Q: What does DFT-HSE06 give for KRbCu2O3 [R-3m] (at 3 GPa)?
A: The theoretical E$_{gap}$ is 0.00 eV.

Task: estimate the DFT-PBEsol result for Ca2YInSe5 [Cmc21].
Answer: mean atomic volume 25.1 Å³/atom

Measurements on unstrained CaS (Fm-3m) find a band gap of 4.4 eV.
Q: What does WC give for B1 calcium sulfide (-1% axial strain in the [001] direction)?
A: The theoretical E$_{gap}$ is 2.34 eV.

Q: What does DFT (LDA) give for SbVSe$_{4}$ [No. 187]?
A: The average DOS within approximately ±0.2 eV of the Fermi level is 0.461 states/eV per atom, the near-E$_{F}$ spin polarization is -26.91 % and the maximum spin magnetic moment on a single atom is 1.115 Bohr magnetons.

Task: estimate the DFT-PBE result for TaNbV$_{2}$O$_{10}$ [No. 6] (biaxially strained by +1% in the (100) plane, cell otherwise fixed).
Answer: directional harmonic mean hole mass ⟨1/m$_{h}$*⟩⁻¹ 3.908 mₑ, E$_{strained}$ − E$_{unstrained}$ 0.493 meV atom⁻¹ and mean in-plane stress σ$_{∥}$ (positive = tensile) 0.882 GPa

Q: What does DFT-PBEsol give for YLuO$_{3}$ [No. 156] (+3.6% isotropic strain within the (0001) plane)?
A: The theoretical E$_{g}$ (direct) is 4.159 eV.

Q: What does DFT-PBEsol give for infinite-layer SrCuO$_{2}$ [No. 123]?
A: The stiffness matrix element C13 is 47.87 GPa, the stiffness matrix element C33 is 174.3 GPa, the stiffness matrix element C44 is 54.41 GPa, the ν$_{H}$ is 0.260, the v$_{L}$ (polycrystal) is 6.078 km/s and the shear sound speed (polycrystalline) is 3.461 km/s.

As measured, SiO2 (phase not stated) has a band gap of 9.0 eV (300 K).
Q: What does DFT-r2SCAN give for silica (SiO$_{2}$) [No. 180]?
A: The theoretical E$_{gap}$ is 6.29 eV.

Q: What does WC give for Ni$_{3}$TlTe$_{3}$ [No. 176] (remark: doubtful: it includes the strain energy of another functional's geometry)?
A: The E$_{form}$ is -0.18 eV/atom.

Q: What does PET-OMat-S (machine-learned potential) give for CoFe [No. 65] (+4.5% axial strain in the [100] direction)?
A: The E$_{strained}$ − E$_{unstrained}$ is 8.331 meV atom⁻¹ and the uniaxial normal stress (compression negative) is 5.115 GPa.

Q: What does DFT-PBEsol give for FeTaO$_{2}$Se$_{2}$ [No. 10] (-0.75% axial strain in the [001] direction)?
A: The magnetic moment is 0.00 μB per atom.

Task: estimate the DFT-r2SCAN result for SnHgSeTe [No. 25] (+4.5% axial strain in the [010] direction).
Answer: lattice parameter along the a axis 4.410 Å, unit-cell parameter b 6.029 Å, unit-cell edge length c 4.435 Å, density ρ 7.404 g cm⁻³, mean nearest-neighbour distance 2.867 Å and longest Se bond length in the first coordination shell 3.015 Å